DFT results

According to PW91, InAlPSb (space group P3m1) has a density of states within about 0.2 eV of the Fermi energy of 0.079 states/eV per atom.

According to LDA, CoFe (space group P-6m2) (-1% uniaxial strain along [0001]) (remark: doubtful) has a density of states within about 0.2 eV of the Fermi energy of 1.840 states/eV per atom, a mean Fermi speed of 2.427 10⁵ m/s, a strain energy per atom of 1.401 meV atom⁻¹ and a uniaxial stress σ (positive in tension) of -6.216 GPa.

According to r2SCAN+rVV10, TiWN2 (space group R-3m, #166) (at 1.5 GPa) has a density of states within about 0.2 eV of the Fermi energy of 0.497 states/eV per atom and a mean Fermi speed of 6.192 10⁵ m/s.

According to r2SCAN, PdAu2In3 (space group R3m, #160) (at 8 GPa) has a density of states within about 0.2 eV of the Fermi energy of 0.346 states/eV per atom.

At the PBE+D3(BJ) level, VPtTe4 (space group P2/m, #10) (uniaxial [001] strain of -0.75%) shows a density of states within about 0.2 eV of the Fermi energy of 0.594 states/eV per atom, an electron spin polarization in an energy window around E_F of 46.15 %, a highest spin magnetic moment among all atomic sites of 1.614 μB, a strain energy per atom of 0.267 meV atom⁻¹ and a uniaxial stress σ (positive in tension) of -0.359 GPa.

According to PBE+D2, titanium nitride (in the unit cell of ZrN) has a density of states within about 0.2 eV of the Fermi energy of 0.607 states/eV per atom and a mean Fermi speed of 5.313 10⁵ m/s.

At the r2SCAN+rVV10 level, TiAs (space group P63/mmc) shows a density of states within about 0.2 eV of the Fermi energy of 0.468 states/eV per atom.

According to LDA, Hg2TeS (space group R-3m) (on the lattice of In2TeS) has a density of states within about 0.2 eV of the Fermi energy of 0.605 states/eV per atom and a mean Fermi speed of 5.267 10⁵ m/s.

According to WC, AuAg2Sn (space group P-6m2) has a density of states within about 0.2 eV of the Fermi energy of 0.425 states/eV per atom and a mean Fermi speed of 9.621 10⁵ m/s.

At the PBE level, HfNbCN (space group P4/mmm, #123) shows a density of states within about 0.2 eV of the Fermi energy of 0.358 states/eV per atom and a mean Fermi speed of 8.076 10⁵ m/s.

According to PBEsol, BaTl2 (space group P63/mmc) (+0.5% biaxial strain in the (0001) plane) (remark: doubtful) has a density of states within about 0.2 eV of the Fermi energy of 0.182 states/eV per atom.

According to PBE, BaPt5 (space group P6/mmm, #191) (under biaxial strain of -1.5% in the (0001) plane, other dimensions fixed) has a density of states within about 0.2 eV of the Fermi energy of 0.637 states/eV per atom, a strain energy per atom of 9.214 meV atom⁻¹ and an average in-plane stress (σ_xx + σ_yy)/2 (tensile > 0) of -4.893 GPa.

According to PBEsol, HfSi2CGe2 (space group Imm2) has a density of states within about 0.2 eV of the Fermi energy of 0.362 states/eV per atom.

At the WC level, ordered Ta0.75Nb0.25C (space group P4/mmm, #123) shows a density of states within about 0.2 eV of the Fermi energy of 0.337 states/eV per atom.

At the PBEsol level, Ta2NbN3 (space group P-6, #174) ((10-10)-plane biaxial strain: -2%) (remark: doubtful: the average over energy may be far from the value at the Fermi level itself, and can even change the other way) shows a density of states within about 0.2 eV of the Fermi energy of 0.105 states/eV per atom.

At the PBEsol level, α-tungsten disilicide (uniaxial [100] strain of -2.25%) shows a density of states within about 0.2 eV of the Fermi energy of 0.108 states/eV per atom.

According to r2SCAN, RuPt (space group R-3m, #166) ((0001)-plane biaxial strain: -0.5%) has a density of states within about 0.2 eV of the Fermi energy of 1.373 states/eV per atom, a mean Fermi speed of 4.427 10⁵ m/s, a strain energy per atom of 1.581 meV atom⁻¹ and an average in-plane stress (σ_xx + σ_yy)/2 (tensile > 0) of -3.158 GPa.

According to LDA, MnCo (space group Pm-3m, #221) ((111)-plane biaxial strain: +1.5%) has a density of states within about 0.2 eV of the Fermi energy of 1.032 states/eV per atom, a mean Fermi speed of 2.687 10⁵ m/s, an electron spin polarization in an energy window around E_F of 79.23 %, a highest spin magnetic moment among all atomic sites of 2.560 μB, a strain energy per atom of 7.186 meV atom⁻¹ and an average in-plane stress (σ_xx + σ_yy)/2 (tensile > 0) of 7.142 GPa.

At the PBE+SOC level, Ag2CuAl (space group Pmm2, #25) shows a density of states within about 0.2 eV of the Fermi energy of 0.315 states/eV per atom.

According to PBEsol, MgW (space group Cmmm) (-3% biaxial strain in the (010) plane, other dimensions held) has a density of states within about 0.2 eV of the Fermi energy of 0.525 states/eV per atom, a strain energy per atom of 33.18 meV atom⁻¹ and an average in-plane stress (σ_xx + σ_yy)/2 (tensile > 0) of -11.41 GPa.

At the PBEsol level, TiBi2FeO6 (space group C2/m, #12) shows a density of states within about 0.2 eV of the Fermi energy of 0.475 states/eV per atom and an electron spin polarization in an energy window around E_F of -54.17 %.

According to SCAN, TaNbWC3 (space group P3m1, #156) has a density of states within about 0.2 eV of the Fermi energy of 0.391 states/eV per atom.

According to RPBE, Os2MgZn4Ga (space group R-3m, #166) has a density of states within about 0.2 eV of the Fermi energy of 0.401 states/eV per atom.

According to PBE, FePtPd2 (space group Fm-3m, #225) (at 8 GPa) has a density of states within about 0.2 eV of the Fermi energy of 0.753 states/eV per atom, a mean Fermi speed of 3.130 10⁵ m/s, an electron spin polarization in an energy window around E_F of -22.59 % and a highest spin magnetic moment among all atomic sites of 3.308 μB.

At the r2SCAN level, TaWMoN3 (space group P-6, #174) shows a density of states within about 0.2 eV of the Fermi energy of 0.577 states/eV per atom.

According to LDA, a sheet of CoO2 (+3.2% uniaxial strain in its plane, at right angles to a shortest lattice vector) has a density of states within about 0.2 eV of the Fermi energy of 0.805 states/eV per atom.

According to LDA, Pd2NiPtGe4 (space group Pm, #6) has a density of states within about 0.2 eV of the Fermi energy of 0.310 states/eV per atom.

According to PBEsol, YAg (space group Cmcm, #63) (in the unit cell of CaAg) has a density of states within about 0.2 eV of the Fermi energy of 1.058 states/eV per atom and a mean Fermi speed of 3.113 10⁵ m/s.

According to optB88-vdW, delafossite PdCoO2 (space group R-3m, #166) (at 6 GPa) has a density of states within about 0.2 eV of the Fermi energy of 0.172 states/eV per atom and a mean Fermi speed of 4.927 10⁵ m/s.

According to PBEsol, HfNb2N3 (space group P-3m1, #164) has a density of states within about 0.2 eV of the Fermi energy of 0.406 states/eV per atom.

At the PBE level, terbium nitride (space group Fm-3m, #225) (remark: doubtful) shows a density of states within about 0.2 eV of the Fermi energy of 1.038 states/eV per atom and an electron spin polarization in an energy window around E_F of -93.47 %.

At the PBEsol level, MoSi2-type Hf2Cu (space group I4/mmm) shows a density of states within about 0.2 eV of the Fermi energy of 0.498 states/eV per atom and a mean Fermi speed of 4.097 10⁵ m/s.